Simulation summary

crystal; space group; theory; energy of mixing from Zn2SiGeP4 and Zn2SnGeP4 in the Pm structure [meV/atom]
Zn4SnSiGe2P8; Cm, No. 8; DFT-r2SCAN; 3.019